DFT results

compound, system, theory, remark, result
splitting of the Ge-Ge bond by HF under aqueous conditions in the GeH2(OH)-GeH3 cluster representing germanium, "with 3 extra explicit water molecules and 1 M etchant, via an associative route", ωB97M-V/C-PCM//B3LYP-D4, this method missed its lab check; the change with temperature is unreliable; ωB97M-V's barriers for Ge and SiGe are far above those from measured etch rates, log10 of the Eyring rate constant per bond (s⁻¹) at 80 °C and 1 M etchant -12.5
aqueous cleavage of the Si-N bond of Si(SiH3)(NH2)2-NHSiH3 (a cluster model of silicon-rich nitride) by H3PO4, "with 3 extra explicit water molecules and 1 M etchant, via an associative route", ωB97M-V/C-PCM//B3LYP-D4, "this method missed its lab check; the change with temperature is unreliable; probably overstates the barrier, as another protonated group would leave first; ωB97M-V's Si-N barriers are far below those from measured etch rates", log10 of the Eyring rate constant per bond (s⁻¹) at 80 °C and 1 M etchant 1.0; log10 of the Eyring rate constant per bond (s⁻¹) at 160 °C and 1 M etchant 2.9
H2SO5 oxidation of the Si–H bond of the Si model cluster Si(SiH3)3–H in water, "one-step oxidation mechanism, with 3 additional explicit waters, etchant as a preformed complex at 1 M", PBE0-D3(BJ)/SMD//B3LYP-D4, "this method missed its lab check; the change with temperature is unreliable; B3LYP-D4 and ωB97M-V disagree, so the saddle may be misplaced", base-10 logarithm of the per-bond Eyring rate in s⁻¹ at 80 °C and a pre-associated etchant concentration of 1 mol L⁻¹ -4.5; base-10 logarithm of the per-bond Eyring rate in s⁻¹ at 130 °C and a pre-associated etchant concentration of 1 mol L⁻¹ -3.4
Si–O bond cleavage in Si(OH)2F-OSiH3 (SiO2 cluster model) by HF2⁻ and NH4⁺ in aqueous solution, "3 additional explicit water molecules, 1 M preassociated etchant, associative pathway", PBE0-D3(BJ)/SMD//B3LYP-D4, this method missed its lab check; the change with temperature is unreliable, base-10 logarithm of the per-bond Eyring rate in s⁻¹ at 80 °C and a pre-associated etchant concentration of 1 mol L⁻¹ 4.7
the aqueous cleavage of the Ge-H bond of Ge(GeH3)3-H (a cluster model of germanium) by HF2⁻, "3 further explicit waters, etchant at 1 mol/L, direct path with no adduct", PBE0-D3(BJ)/SMD//B3LYP-D4, this method missed its lab check; the change with temperature is unreliable; ωB97M-V's barriers for Ge and SiGe are far above those from measured etch rates, log10 of the Eyring rate constant per bond (s⁻¹) at 80 °C and 1 M etchant -8.8
splitting of Si(OH)2F–CH3 (a cluster mimicking low-k organosilica) at the Si–C bond by HF under aqueous conditions, "with 3 extra explicit water molecules and 1 M etchant, via an associative route", LC-ωPBE-D3(BJ)/SMD//B3LYP-D4, this method missed its lab check; the change with temperature is unreliable, log10 of the Eyring rate constant per bond (s⁻¹) at 80 °C and 1 M etchant -11.1
HF2⁻-mediated Ge–Si bond scission in the SiGe model cluster Ge(GeH3)2(OH)-SiH3 in water, "3 additional explicit water molecules, 1 M etchant, direct pathway without adduct formation", PBE0-D3(BJ)/SMD//B3LYP-D4, this method missed its lab check; the change with temperature is unreliable; ωB97M-V's barriers for Ge and SiGe are far above those from measured etch rates, log10 of the Eyring rate constant per bond (s⁻¹) at 80 °C and 1 M etchant -10.2
Ga–As bond cleavage in Ga(OH)2(H2O)-AsH2 (a cluster model of GaAs) by H3PO4 in aqueous solution, "pathway with the entering group first bound to the metal, at 1 M etchant with 4 more explicit waters", PBE0-D3(BJ)/SMD//B3LYP-D4, "this method missed its lab check; the change with temperature is unreliable; the metal has fewer neighbors than in many solids, so may react far more easily than its film; the metal may hold too few waters; ωB97M-V's barriers on metals are below measured ones", log10 of the Eyring rate constant per bond (s⁻¹) at 80 °C and 1 M etchant 2.3; log10 of the Eyring rate constant per bond (s⁻¹) at 160 °C and 1 M etchant 4.2
Ge–O bond cleavage in GeF3-OGe(OH)3 (a cluster model of GeO2) by H3PO4 in aqueous solution, "with 3 extra explicit water molecules and 1 M etchant, via an associative route", PBE0-D3(BJ)/SMD//B3LYP-D4, this method missed its lab check; the change with temperature is unreliable, log10 of the Eyring rate constant per bond (s⁻¹) at 80 °C and 1 M etchant 6.0; log10 of the Eyring rate constant per bond (s⁻¹) at 160 °C and 1 M etchant 7.2
scission of the In-N bond in [In(OH)3-NH2]⁻ (a model cluster for InN in alkaline media) by OH⁻ in aqueous solution, "hydrolytic pathway, 1 M etchant, 3 added explicit waters", LC-ωPBE-D3(BJ)/SMD//B3LYP-D4, "this method missed its lab check; the change with temperature is unreliable; continuum solvation is poor at so high a charge; the metal has fewer neighbors than in many solids, so may react far more easily than its film; the metal may hold too few waters; ωB97M-V's barriers on metals are below measured ones", log10 of the Eyring rate constant per bond (s⁻¹) at 80 °C and 1 M etchant 9.5
Si–Ge bond cleavage in SiH2(OH)-Ge(GeH3)3 (a cluster model of SiGe) by F⁻ in aqueous solution, "with 3 extra explicit water molecules and 1 M etchant, via an associative route", r2SCAN-D4/SMD//B3LYP-D4, this method missed its lab check; the change with temperature is unreliable; ωB97M-V's barriers for Ge and SiGe are far above those from measured etch rates, log10 of the Eyring rate constant per bond (s⁻¹) at 80 °C and 1 M etchant 4.6
oxidation of the Ge–Si bond in the SiGe cluster model GeH(GeH3)2-SiH3 by H2O2 in aqueous solution, "3 additional explicit water molecules, 1 M etchant, stepwise oxidation", r2SCAN-D4/SMD//B3LYP-D4, this method missed its lab check; the change with temperature is unreliable; ωB97M-V's barriers for Ge and SiGe are far above those from measured etch rates, log10 of the Eyring rate constant per bond (s⁻¹) at 80 °C and 1 M etchant -1.7